UZnCsSe₃ in No. 63 was studied in r²SCAN+rVV10, where its volume equals 31.2 Å³/atom.

Within r²SCAN+U, Co₃Ni₃Li₄O₁₂ in No. 2 is found to have a volume of 9.0 Å³/atom.

Within r2SCAN, BaCa2Rh in Cmcm is found to have a volume of 34.2 Å³/atom.

Within r²SCAN+U, NiFe₂P₂O₈ in No. 4 is found to have a volume of 11.3 Å³/atom.

BaSrCrSnO6 in F-43m was studied in r²SCAN+U, where its volume equals 12.7 Å³/atom.

IrAuAc₂O₈ in No. 2 was studied in r2SCAN, where its volume equals 14.3 Å³/atom.

Within r2SCAN, ReMgAcO₆ in No. 149 is found to have a volume of 13.9 Å³/atom.

ZnCu₃Pt₂ in No. 11 was studied in r2SCAN, where its volume equals 13.1 Å³/atom.

Within r²SCAN+U, FeCu₂F₉ in No. 164 is found to have a volume of 13.3 Å³/atom.

La11Pd4Ge6 in C2/m was studied in r2SCAN, where its volume equals 27.8 Å³/atom.

Within r2SCAN, Ir₄CaP₃ in No. 123 is found to have a volume of 15.2 Å³/atom.

Ta(O2)F5 in Imm2 was studied in r²SCAN+rVV10, where its volume equals 15.2 Å³/atom.

Within r2SCAN, Ga₆Ir₇Y₄ in No. 229 is found to have a volume of 17.2 Å³/atom.

ThIn₂HgBr₆ in No. 1 was studied in r²SCAN+rVV10, where its volume equals 33.3 Å³/atom.

Within r²SCAN+rVV10, DyNaRb₂Cl₆ in No. 225 is found to have a volume of 29.2 Å³/atom.

La2Cu3Si5 in Ibam was studied in r2SCAN, where its volume equals 17.3 Å³/atom.